{"compound": "3R delafossite CuO2Y", "system": "(10-10) surface plane, 7.1 Å film", "method": "PET-MAD-S 1.6 (machine-learned potential)", "specific surface energy [J m⁻²]": 2.18}
{"compound": "In8Sn", "space_group": "I4/mmm", "system": "(001) surface, 7.5 Å film", "method": "rMS-RPBEl", "remark": "doubtful: it includes the strain energy of another functional's geometry", "specific surface energy [J m⁻²]": 0.28}
{"compound": "Ba2La4As3N2", "space_group": "I4/mmm", "system": "(101) surface, 14.3 Å film", "method": "PBEsol", "specific surface energy [J m⁻²]": 0.69}
{"compound": "cubic AlCoLiTa", "space_group": "F-43m, no. 216", "system": "(110) surface plane, 12.5 Å film", "method": "LDA", "remark": "doubtful: it includes the strain energy of another functional's geometry", "specific surface energy [J m⁻²]": 2.47}
{"compound": "SrI2", "space_group": "Pbca", "system": "(010) surface, 22.7 Å film", "method": "PET-OMat-S+D3(BJ) (machine-learned potential)", "specific surface energy [J m⁻²]": 0.29}
{"compound": "monoclinic CaLa2O6Zr", "space_group": "P2_1/c, no. 14", "system": "(010) surface plane, 9.0 Å film", "method": "SG4", "remark": "doubtful: it includes the strain energy of another functional's geometry", "specific surface energy [J m⁻²]": 0.97}
{"compound": "U2SbN2", "space_group": "I4/mmm", "system": "(101) surface, 10.9 Å film", "method": "PET-OMat-S (machine-learned potential)", "specific surface energy [J m⁻²]": 1.15}
{"compound": "orthorhombic Ir2Si", "space_group": "Pnma, no. 62", "system": "(100) surface plane, 13.1 Å film", "method": "PBEsol", "specific surface energy [J m⁻²]": 2.71}
{"compound": "TaPd3", "space_group": "Pmmn", "system": "(001) surface, 9.7 Å film", "method": "HSE06", "remark": "doubtful: it includes the strain energy of another functional's geometry", "specific surface energy [J m⁻²]": 1.79}
{"compound": "YTi2Co2", "space_group": "I4/mmm", "system": "(100) surface, 4.1 Å film", "method": "HISS", "remark": "doubtful: it includes the strain energy of another functional's geometry", "specific surface energy [J m⁻²]": 1.61}
{"compound": "monoclinic RuSeTe", "space_group": "P2_1/c, no. 14", "system": "(010) surface plane, 12.3 Å film", "method": "PBEsol", "specific surface energy [J m⁻²]": 1.18}
{"compound": "orthorhombic Ca2GePt2", "space_group": "Fdd2, no. 43", "system": "(100) surface plane, 4.9 Å film", "method": "r2SCAN+SOC", "remark": "doubtful: it includes the strain energy of another functional's geometry", "specific surface energy [J m⁻²]": 1.21}
{"compound": "tetragonal PPd4", "space_group": "I4_1/a, no. 88", "system": "(110) surface plane, 7.2 Å film", "method": "HSE06", "remark": "doubtful: it includes the strain energy of another functional's geometry", "specific surface energy [J m⁻²]": 1.26}
{"compound": "Au2Ag3", "space_group": "C2/m", "system": "(001) surface, 9.1 Å film", "method": "r2SCAN+SOC", "remark": "doubtful: it includes the strain energy of another functional's geometry", "specific surface energy [J m⁻²]": 1.14}
{"compound": "InAl4AsSb4", "space_group": "R3m", "system": "(11-20) surface, 8.7 Å film", "method": "LDA", "remark": "doubtful: it includes the strain energy of another functional's geometry", "specific surface energy [J m⁻²]": 0.63}
{"compound": "hexagonal Al3AuLa3Si2", "space_group": "P-62m, no. 189", "system": "(10-10) surface plane, 18.7 Å film", "method": "r2SCAN", "specific surface energy [J m⁻²]": 0.91}
{"compound": "tetragonal AgC2Na", "space_group": "P4/mmm, no. 123", "system": "(110) surface plane, 13.1 Å film", "method": "HSE06", "specific surface energy [J m⁻²]": 0.15}
{"compound": "rhombohedral KLuO2", "space_group": "R-3m, no. 166", "system": "(11-20) surface plane, 6.7 Å film", "method": "HSE06", "specific surface energy [J m⁻²]": 1.14}
{"compound": "cubic IrTaZn2", "space_group": "F-43m, no. 216", "system": "(110) surface plane, 8.7 Å film", "method": "r2SCAN", "specific surface energy [J m⁻²]": 2.00}
{"compound": "Zn2Ge3O8", "space_group": "C2/m", "system": "(100) surface, 9.6 Å film", "method": "rigid-ion Morse (force field)", "specific surface energy [J m⁻²]": 0.85}
{"compound": "tetragonal ordered Mg0.8Zn0.2Se", "space_group": "I-4m2, no. 119", "system": "(100) surface plane, 8.3 Å film", "method": "BLYP", "remark": "doubtful: it includes the strain energy of another functional's geometry", "specific surface energy [J m⁻²]": 0.38}
{"compound": "SrPb4Se5", "space_group": "Immm", "system": "(010) surface, 12.2 Å film", "method": "PBEsol", "specific surface energy [J m⁻²]": 0.27}
{"compound": "TiCo2Al2", "space_group": "I4mm", "system": "(100) surface, 11.2 Å film", "method": "PET-OMat-S (machine-learned potential)", "specific surface energy [J m⁻²]": 2.42}
{"compound": "rhombohedral Cu2Ni2Ru", "space_group": "R-3m, no. 166", "system": "(0001) surface plane, 10.2 Å film", "method": "r2SCAN+rVV10", "specific surface energy [J m⁻²]": 1.86}